Calculated properties

* substitutional N on the O site in amorphous In-Ga-O (In:Ga = 1:2), O site originally coordinated by Ga (1.84 Å) and two In (2.11 and 2.19 Å): DD-PBE0 (remark: a learned potential made the glass; not checked against measurements, and a related check on crystals missed; a single hole may be bound too weakly; one site in one model; includes a lasting rearrangement of the glass) E$_{CBM}$ - E(+/0) 1.23 eV, E(+/0) - E$_{VBM}$ 2.86 eV
* F occupying the oxygen site in amorphous 3:1:1 In-Ga-Zn oxide, O site whose first shell was In at 2.10, 2.18, 2.23 and 2.40 Å, electron chemical potential at the CBM, atomic chemical potentials set by ½F$_2$ and ½O$_2$: HSE06 (remark: a learned potential made the glass; not checked against measurements; one site in one model) formation energy of the defect in the +1 charge state -0.91 eV, formation energy of the defect in the -1 charge state 1.58 eV
* K_i in amorphous Ga$_2$O$_3$, total charge +1, E$_F$ halfway between the band edges, sample mean over cells with the metal at each cell's lowest-energy site: DD-PBE0 on r2SCAN geometries (remark: not checked against measurements; a learned potential made the glass) solution energy relative to a free K atom -3.96 eV
* single Pt-for-Rh substitution in the uppermost atomic plane of Rh(110): r2SCAN+rVV10 on rescaled rev-vdW-DF2 geometries (remark: the same calculation in rev-vdW-DF2 missed its lab check on pure metals; run without spin, though it may be magnetic) substitution energy E$_{sub}$ (Pt on the Rh site, elemental solid reference states) -0.39 eV, energy of segregation from the corresponding site 5.2 Å deep to this site (negative if favorable) -0.33 eV
* gaseous 4-methylamino-3-penten-2-one (Hacnac), C atom (bonded to 3 H and N), free molecule: PBEsol ΔSCF on r2SCAN+rVV10 geometries C 1s XPS binding energy on the vacuum scale with single-line experimental calibration 291.94 eV, C 1s XPS peak shift in binding energy, referenced to C with 4 bonded H neighbours in CH$_4$ vapour 1.10 eV
* clean (0001)-oriented α-Al$_2$O$_3$ surface, surface O atom (bonded to 5 Al; 2.2 Å below the adsorbate-free surface's top heavy atom) beside reacted ZnEt2 (split into C2H5Zn (on O) and C2H5 (on Al)), adsorbate coverage of 0.73 per nm²: r2SCAN+rVV10 (remark: other products may be lower) distance from O to its nearest bonded Al neighbour 1.88 Å, O-Al bond length (max) 2.15 Å
* AlN(0001) with 75% of the top-layer Al atoms terminated by NH$_2$ and 25% by NH$_3$, etch step *Al + *NH2 + HCl(g) → *Al-Cl + NH3(g) (HCl turning NH2 into NH3), 1.00 nm² surface cell: r2SCAN+rVV10 (remark: other bonds change too; the polar slab has an unscreened field) vibrational zero-point energy of the separated products relative to that of the separated reactants 0.05 eV
* amorphous In-Ga-Zn-O (In:Ga:Zn = 2:1:1), O atom (bonded to 1 In, 1 Ga and 1 Zn; 3.89 Å from the defect) at an O vacancy (charge 0; the missing O was bonded to 3 In and 1 Zn; nearest metals In at 1.8 Å, In at 2.0 Å, Zn at 2.1 Å, In at 2.6 Å and Ga at 3.3 Å): LAK on r2SCAN geometries (remark: such values missed their lab check; a learned potential made the glass) ¹⁷O C_Q 3.80 MHz
* Si(110), with one H on each top Si atom, after adsorbing 1.6 H per nm², 1.25 nm² cell: HSE06//r2SCAN+rVV10 (remark: a rebuilt layer, which a real surface needn't reach; r2SCAN+rVV10 missed its lab check on level shifts) VBM of the upper half of the slab vs. vacuum -5.13 eV, lowest empty level of the top half of the slab, measured from vacuum -3.45 eV
* H interstitial near the interfaces of HfO$_2$ on SiO$_2$ on Si(110), 1.7 Å into the amorphous SiO2 from interface 4, the lower (110) face of Si against SiO2, bonded to 1 O at charge +1, bonded to 2 Hf at charge -1: HSE06 (remark: one site in one model; the H stays a proton, with its electrons on the stack's own atoms; a charge may be bound only by the small cell; its depth differs with its charge; this method missed its lab check) spacing of the (q/q−1) and (q+1/q) charge transition levels, U_eff = ε(q/q−1) − ε(q+1/q), at q = 0 -1.17 eV
* cubic cobalt monosilicide (P2$_1$3), O interstitial (O$_\text{i}$): PBEsol (remark: not checked against measurements; it's magnetic in only some functionals) ΔE$_f$ relative to the most stable O site (Co-rich limit set by E$_f$ = 0 for a native defect) 0.86 eV, ΔE$_f$ relative to the most stable O site (Si-rich limit set by E$_f$ = 0 for a native defect) 1.75 eV, formation energy relative to the most stable O site, at the midpoint of the chemical potential range 0.73 eV
* wurtzite AlN with B on 4.17% of the cation sites, (0001) film at +2% biaxial strain, one quasi-random Al46B2N48 cell: PBEsol (remark: not checked against measurements) open-circuit longitudinal sound velocity along the c axis 10.45 km s⁻¹
* porous organosilicate glass (SiCOH) with two methyl groups to three Si (modelled as Si27C18O45H54), reaction Si-CH3 + NH3 → Si-NH2 + CH4 of one molecule with one Si-CH3 bond, at one 1.84 Å bond picked for a low transition state, with the attacked Si bonded to 3 O and 1 C, and the leaving C to 3 H and 1 Si at angles of 109°, 112° and 112° to the bond, in the product: r2SCAN+rVV10 (remark: the glass is a bond-switching model) Si(attacked)–N(molecule) distance 1.69 Å
* Al(NMe2)3 adsorbed on bare Cu(111), intact molecule, surface coverage 0.67 nm^-2: r2SCAN+rVV10 total Bader charge summed over the adsorbate atoms, net of nuclear charge 0.20 e, ΔΦ -0.86 eV
* BiRe2O6 (C2/c), r2SCAN structure, axes b < c < a: r2SCAN + spin-orbit coupling ρλ product (constant mean free path, from the direction-averaged conductivity) 32.7 ×10⁻¹⁶ Ω m²
* cubic aluminum arsenide, C replacing As (CAs): r2SCAN with HSE06 band edges + a hydrogenic model with r2SCAN's band mass (remark: this method missed its lab check) E(0/-) - E$_{VBM}$ 0.10 eV, E$_{CBM}$ - E(0/-) 1.99 eV
* vacant O site near the boundary between non-crystalline HfO$_2$ and non-crystalline InGaZnO$_4$, 0.8 Å from interface 1 in a-HfO$_2$, coordinated by 1 Ga, 2 Hf and 1 Zn: TASK (remark: one site in one model; a metastable level in HSE06; includes a wider rearrangement of the stack; not converged with the cell's size; the same calculation in HSE06 missed its lab check) (+1/0) charge transition level above the a-InGaZnO$_4$ VBM 2.18 eV
* beta-silicon nitride, Na replacing Si (NaSi), N$_{defect}$ = 1e20 cm^-3, charge state -3, free-carrier scattering omitted: PBEsol (partly with r2SCAN force constants) + T-matrix and Boltzmann transport (remark: the same calculation in r2SCAN missed its lab check on dopants that give free carriers; the defect's scattering is probably a little low; this method makes the pure crystal's conductivity far too high) ⟨τ$_{ph}$-def⁻¹⟩ at 2 THz 8.7 ns⁻¹, ⟨τ$_{ph}$-def⁻¹⟩ at 3 THz 140 ns⁻¹, ⟨τ$_{ph}$-def⁻¹⟩ at 4 THz 170 ns⁻¹, ⟨τ$_{ph}$-def⁻¹⟩ at 6 THz 290 ns⁻¹, ⟨τ$_{ph}$-def⁻¹⟩ at 8 THz 220 ns⁻¹, ⟨τ$_{ph}$-def⁻¹⟩ at 12 THz 170 ns⁻¹
* NH$_3$* on PhEt-covered Mo(110) (1.1 PhEt nm⁻²), 1.75 nm² cell, PhEt: ethylbenzene: r2SCAN+rVV10//rev-vdW-DF2 (remark: the same calculation in rev-vdW-DF2 missed its lab check on clean surfaces; the clean surface's cell may differ in width) ΔΔE_ads vs. clean surface (positive = weaker binding) 0.12 eV
* amorphous SiO$_2$ surface with an OH density of 4.1 nm⁻², reaction O-H* + InMe3 → O-InMe2* + CH4 (InMe3 = trimethylindium), 1.45 nm² supercell: r2SCAN+rVV10 (remark: this method missed its lab check on barriers; one patch of a glass that a learned potential made; the slab has a lower form) E$_a$ from the adsorbed state 0.23 eV, ΔE$_{TS}$ (vs. separated reactants) -0.62 eV
* reaction of the OH⁻ anion with Si(NH$_2$)$_3$–N(CH$_3$)SiH$_3$ (model compound for SiCN) that cleaves the Si–N linkage in water, plus 3 explicit H2O, etchant conc. 1 M, proceeding associatively: r2SCAN-D4/SMD//B3LYP-D4 (remark: this method missed its lab check; the change with temperature is unreliable; ωB97M-V's Si-N barriers are far below those from measured etch rates) log10 k (Eyring, per bond, k in s⁻¹, 80 °C, 1 M etchant) 2.1
* gas-phase reaction Hf(iBu)(NMe2)3 → Hf(NMe2)3 + iBu: ωB97M(2)//PBE0-D3(BJ) (remark: not checked against measurements) bond dissociation enthalpy at 298 K 325.5 kJ mol⁻¹
* amorphous oxide of In and Zn in the atomic ratio 1:5, O atom (bonded to 2 In and 2 Zn; 2.61 Å from the defect) at an O vacancy (charge 0; the missing O was bonded to 3 In and 2 Zn; nearest metals In at 1.5 Å, Zn at 2.2 Å, Zn at 2.3 Å, In at 2.6 Å and In at 2.6 Å): r2SCAN (remark: not checked against measurements; a learned potential made the glass; with the core hole its sign may differ) O 1s XPS binding energy shift (initial-state approximation) referenced to the mean of all O sites in the defect-free film -0.06 eV, change in the atom's initial-state O 1s binding energy on introducing the defect 0.28 eV
* Si0.5Ge0.5(100)-(2×1), with one Cl on each dimer atom, SiH4 adsorbed, 1.22 nm² cell: HSE06-D3(BJ)//r2SCAN+rVV10 (remark: not checked against measurements; one random arrangement of the alloy) energy change on adsorption of the intact molecule (negative if bound) -0.18 eV